| crystal | symmetry | system | theory | remark | ¹⁷O CQ [MHz] | N↑ − N↓ in the atom's Voronoi cell [electrons] |
|---|---|---|---|---|---|---|
| α-Al2O3 | R-3c, no. 167 | Ge substitutional on Al complexed with a F substitutional on O (GeAl–FO), charge -1, spin 1/2, about C1 symmetry, nucleus: O with 4 Al at 1.87 to 1.98 Å, 2.89 Å from the atom with the most spin | r2SCAN on HSE06 geometries | this charge is never the stable one | 2.46 | 0.058 |